formula  case  functional  remark  mean ICOHP of the intact In–As back bonds before modification, for surface In bonded to 1 Cl of the added atoms [eV]  ICOHP_avg,after of retained In–As back bonds for surface In coordinated by 1 added Cl [eV]
Cl-covered In0.5Ga0.5As(110) at a coverage of 12.3 Cl atoms/nm², starting from the clean surface  1.46 nm² cell  r²SCAN+rVV10  a rebuilt layer, which a real surface needn't reach; from a provisional projection; the alloy is an ordered stand-in  -4.23  -4.02